ωB97M-V//ωB97X-D3(BJ) gives the gas-phase ion-pair formation e⁻ + GaMe2(OH) → GaMe(OH)⁺ + CH3⁻ + e⁻ (remark: not checked against measurements) a thermochemical onset at 0 K of 9.82 eV.
ωB97M-V//ωB97X-D3(BJ) predicts that the gas-phase dissociative ionization e⁻ + AsH2(iPr) → AsH(iPr) + H⁺ + 2 e⁻ (remark: not checked against measurements) has a thermochemical onset at 0 K of 16.52 eV.
B2GP-PLYP-D3(BJ)//ωB97X-D3(BJ) gives the gas-phase ion-pair formation e⁻ + NMe2Pr → CH2NMe2⁺ + C2H5⁻ + e⁻ (parent molecule: N,N-dimethylpropylamine) (remark: not checked against measurements) a thermochemical onset at 0 K of 9.06 eV.
B2GP-PLYP-D3(BJ)//ωB97X-D3(BJ) gives dissociative electron attachment to gas-phase SnH2I2 yielding SnH2I⁻ + I (remark: not checked against measurements) a thermochemical onset at 0 K of 0.03 eV.
B2GP-PLYP-D3(BJ)//ωB97X-D3(BJ) predicts that the gas-phase dissociative ionization e⁻ + SnMe2(OH)2 → SnMe2(OH)⁺ + OH + 2 e⁻ (remark: not checked against measurements) has a thermochemical onset at 0 K of 10.62 eV.
CCSD(T)//ωB97X-D3(BJ) predicts that the gas-phase dissociative electron attachment e⁻ + MoCl(OEt) → MoCl + OEt⁻ (remark: not checked against measurements) has a thermochemical onset at 0 K of 2.03 eV.
ωB97M-V//ωB97X-D3(BJ) predicts that dissociative electron attachment to gas-phase SiCl3(NSi2H6) yielding Cl⁻ and SiCl2(NSi2H6) (remark: not checked against measurements) has a thermochemical onset at 0 K of 1.28 eV.
PBE0-D3(BJ)//ωB97X-D3(BJ) predicts that the gas-phase dissociative ionization e⁻ + SiH3(OEt) → SiH2(OEt) + H⁺ + 2 e⁻ (remark: not checked against measurements) has a thermochemical onset at 0 K of 17.35 eV.
B2GP-PLYP-D3(BJ)//ωB97X-D3(BJ) predicts that the gas-phase dissociative electron attachment e⁻ + HfCl3(OtBu) → HfCl3⁻ + OtBu (remark: not checked against measurements) has a thermochemical onset at 0 K of 4.36 eV.
B2GP-PLYP-D3(BJ)//ωB97X-D3(BJ) predicts that the gas-phase dissociative electron attachment e⁻ + TiMe2 → TiMe + CH3⁻ (remark: not checked against measurements) has a thermochemical onset at 0 K of 2.71 eV.
ωB97M-V//ωB97X-D3(BJ) predicts that the gas-phase dissociative ionization e⁻ + GaMe2(SMe) → GaMe(SMe) + CH3⁺ + 2 e⁻ (remark: not checked against measurements) has a thermochemical onset at 0 K of 12.92 eV.
r2SCAN-D4//ωB97X-D3(BJ) predicts that the dipolar dissociation (DD) channel e⁻ + Rh(CO)(PF3) → [PF3]⁻ + [Rh(CO)]⁺ + e⁻ (gas phase) (remark: not checked against measurements) has a thermochemical onset at 0 K of 9.95 eV.
B2GP-PLYP-D3(BJ)//ωB97X-D3(BJ) predicts that the gas-phase dissociative ionization e⁻ + Si(NC4H8) → Si + NC4H8⁺ (rearranged) + 2 e⁻ (ligand: pyrrolidino) (remark: not checked against measurements) has a thermochemical onset at 0 K of 9.08 eV.
r2SCAN-D4//ωB97X-D3(BJ) predicts that the gas-phase dissociative ionization e⁻ + TeCl(OiPr) → Te(OiPr) + Cl⁺ + 2 e⁻ (remark: not checked against measurements) has a thermochemical onset at 0 K of 15.78 eV.
r2SCAN-D4//ωB97X-D3(BJ) predicts that the gas-phase dissociative electron attachment e⁻ + c-C4H7F → C4H7⁻ (SMILES [CH]1CCC1) + F (parent molecule: fluorocyclobutane) (remark: not checked against measurements) has a thermochemical onset at 0 K of 5.05 eV.
B2GP-PLYP-D3(BJ)//ωB97X-D3(BJ) predicts that the gas-phase dissociative electron attachment e⁻ + SiBr3 → SiBr2⁻ + Br (remark: not checked against measurements) has a thermochemical onset at 0 K of 0.78 eV.
ωB97M-V//ωB97X-D3(BJ) gives the gas-phase ion-pair formation e⁻ + In(CH2tBu)Cl2 → InCl2⁻ + CH2tBu⁺ (rearranged) + e⁻ (remark: not checked against measurements) a thermochemical onset at 0 K of 5.75 eV.
r2SCAN-D4//ωB97X-D3(BJ) predicts that the gas-phase dissociative electron attachment e⁻ + CBr2I → CBrI⁻ + Br (remark: not checked against measurements) has a thermochemical onset at 0 K of 0.29 eV.
B2GP-PLYP-D3(BJ)//ωB97X-D3(BJ) predicts that dissociative electron attachment to gas-phase SeOBr yielding SeO⁻ + Br (remark: not checked against measurements) has a thermochemical onset at 0 K of 0.37 eV.
B2GP-PLYP-D3(BJ)//ωB97X-D3(BJ) gives the gas-phase ion-pair formation e⁻ + AlH2(iBu) → AlH(iBu)⁺ + H⁻ + e⁻ (remark: not checked against measurements) a thermochemical onset at 0 K of 9.13 eV.
ωB97M-V//ωB97X-D3(BJ) gives the gas-phase ion-pair formation e⁻ + MoMeCl4 → MoCl4⁻ + CH3⁺ + e⁻ (remark: not checked against measurements) a thermochemical onset at 0 K of 7.73 eV.
ωB97M-V//ωB97X-D3(BJ) predicts that the Cl⁻ + BCl2·py channel in gas-phase DEA to the pyridine adduct BCl3·py (py: pyridine) (remark: not checked against measurements) has a thermochemical onset at 0 K of 0.14 eV.
CCSD(T)//ωB97X-D3(BJ) predicts that the production of CH3⁻ plus CH3CHNHCH(CH3)2 by dissociative attachment of a free electron to vapor-phase HNiPr2 (parent molecule: diisopropylamine) (remark: not checked against measurements) has a thermochemical onset at 0 K of 3.39 eV.
ωB97M-V//ωB97X-D3(BJ) predicts that the gas-phase dissociative electron attachment e⁻ + MoCl3(OiPr) → MoCl2(OiPr) + Cl⁻ (remark: not checked against measurements) has a thermochemical onset at 0 K of -0.24 eV.